First-principles data

Compound, Functional, Remark, Thermodynamic energy threshold E_thr at 0 K [eV]
electron-impact cracking of AlF(OH) gas to Al(OH)⁺ + F + 2e⁻, PBE0-D3(BJ)//ωB97X-D3(BJ), not checked against measurements, 13.49
gas-phase ion-pair formation e⁻ + GaCl2(OSiMe3) → GaCl2⁻ + OSiMe3⁺ (rearranged) + e⁻, B2GP-PLYP-D3(BJ)//ωB97X-D3(BJ), not checked against measurements, 7.45